Computed values

r2SCAN+rVV10 predicts that V(Cu)⁰ in Zn₆CuMn (space group P4/mmm) (32-atom simulation cell) has an electronic DOS in a window of about ±0.4 eV centered on the Fermi energy of 0.299 states/eV per atom, a spin polarisation near the Fermi level of -27.39 %, a net spin magnetization integrated over the cell of 14.38 μB and a largest local magnetic moment (spin contribution) of 3.775 μB.

OFR2 gives P(S)⁰ in Zr₄P₃S (space group R-3m) (32-atom simulation cell) an electronic DOS in a window of about ±0.4 eV centered on the Fermi energy of 0.453 states/eV per atom.

DFT (r2SCAN) predicts that B substituting for C (next to 3 Mn and 3 Ti) in MnTi3C2As2 (space group P3m1) (1 in 8) has an electronic DOS in a window of about ±0.4 eV centered on the Fermi energy of 0.438 states/eV per atom, a spin polarisation near the Fermi level of -12.99 %, a net spin magnetization integrated over the cell of 7.758 μB and a largest local magnetic moment (spin contribution) of 2.532 μB.

DFT-PBEsol gives Cu₈Sb (space group I4/mmm) an electronic DOS in a window of about ±0.4 eV centered on the Fermi energy of 0.315 states/eV per atom.

HISS gives Hf₃Si₂ (space group P4/mbm) an electronic DOS in a window of about ±0.4 eV centered on the Fermi energy of 0.456 states/eV per atom.

r2SCAN-L gives Ga₃Ni₄Ge (space group R3) an electronic DOS in a window of about ±0.4 eV centered on the Fermi energy of 0.288 states/eV per atom.

DFT-PBEsol predicts that Pb substituting for Mg in SrMgAu5 (space group I-4m2) (1 in 4) has an electronic DOS in a window of about ±0.4 eV centered on the Fermi energy of 0.341 states/eV per atom.

DFT (r2SCAN) gives Ga substituting for Si (next to 3 Mo, 5 Si and 2 W) in W3MoGe2Si6 (space group C2/m) (1 in 18) an electronic DOS in a window of about ±0.4 eV centered on the Fermi energy of 0.175 states/eV per atom.

DFT (r2SCAN) gives Ag2AuCu5 (space group Cmmm) an electronic DOS in a window of about ±0.4 eV centered on the Fermi energy of 0.263 states/eV per atom and an enthalpy of mixing ΔH_mix from the Cmmm end members Au₃Cu₅ and Ag₃Cu₅ of -0.970 meV atom⁻¹.

r2SCAN+SOC gives B(C) (next to 3 Ta and 3 V) in V₂Ta₃C₅ (space group C2/m) (sublattice concentration 1/15) an electronic DOS in a window of about ±0.4 eV centered on the Fermi energy of 0.361 states/eV per atom.

HSE06+D3(BJ) gives Bi(Se) in Zr₃Se₂Te₄ (space group P-3m1) (sublattice concentration 1/8) an electronic DOS in a window of about ±0.4 eV centered on the Fermi energy of 0.211 states/eV per atom.

AM05 gives Ag substituting for Mg (next to 1 Bi, 1 In and 10 Mg) in Mg14InBi (space group P-6m2) (1 in 42) (remark: doubtful) an electronic DOS in a window of about ±0.4 eV centered on the Fermi energy of 0.419 states/eV per atom.